Compound	Space group	System	Method	Remark	Result
CsHf6Si10Te2	P-4m2	-	r2SCAN	-	modulus of rigidity (G) 66 GPa; elastic modulus 160 GPa
TiGe2N4	P21/m	-	r2SCAN	-	net magnetic moment μ 0.0 Bohr magnetons per atom
Rb2Li4O3	I4/mmm	-	G0W0 with spin-orbit coupling	-	computed VBM–CBM gap 4.0 eV
ordered Ge0.75Si0.25O2	Cmmm	-	evGW0 from r2SCAN	-	smallest direct gap from eigenvalue self-consistent GW0 5.57 eV
Cu3O2(O2)	P2_1/c	-	r2SCAN+U+rVV10	-	net magnetic moment μ 0.0 Bohr magnetons per atom
Ga(OH)2F	P212121	-	r2SCAN, averaged at 300 K, over all directions	-	mean hole effective mass mh* 5.19 mₑ
Ta16Au3C8Sb3	Imm2	-	r2SCAN	-	ρ_calc 14.42 g cm⁻³; ΔE vs. competing phases 41 meV atom⁻¹; E_coh per atom 7.40 eV/atom; density of states at the Fermi level 0.36 per eV per atom
Ni2Co2Se5	P63/mmc	-	r2SCAN+rVV10	-	formation energy from the elements -0.3 eV/atom
KPt8Si8	P422	He(i)	r2SCAN	-	E_bind (single He interstitial) -0.17 eV; volume occupied by a single inserted He atom 1.1 Å³; M_tot(host cell + one He atom) − M_tot(host cell) 0.00 μ_B
Mg3Be8Al6Ge2N16	P-3m1	-	r2SCAN	-	lightest principal electron mass 0.34 mₑ; effective electron mass mn* in the direction of largest mass 0.51 mₑ; electron DOS mass 0.38 mₑ; splitting between the lowest and next conduction bands at the conduction band minimum 0.53 eV; minimum interband spacing to the next-higher band over near-edge electron states 0.39 eV; splitting between the spin-up and spin-down conduction band minima 0.00 eV
LaZnPO(102) surface	P4/nmm	-	r2SCAN	-	ionization potential 3.9 eV
Ba2CoMoO6	Fm-3m	-	r2SCAN+U	-	net magnetic moment μ 0.0 Bohr magnetons per atom
WMo2Si	P4_2/mmc	-	RPBE	−1.79 eV and −1.36 eV on other faces	DFT (RPBE) adsorption energy for N* -1.67 eV
Zn19Hf11Zr8TaN40	Cm	-	r2SCAN	-	average volume per atom 12 Å^3/atom
Sr4Zn2Ge	Pnma	-	r2SCAN	-	formation energy from the elements -0.4 eV/atom
GdAgHg2Cd12S16	I-42m	-	HSE06	-	computed VBM–CBM gap 1.7 eV